First-principles data

When Au2 Bi1 Sr2 [Cmmm] is calculated with GGA-PBEsol, the formation energy per atom is -0.8 eV per atom. We ran LDA on C8H4N2O2 [P21/c] (remark: doubtful: it includes the strain energy of another functional's geometry) and found that its formation energy per atom is -0.2 eV per atom.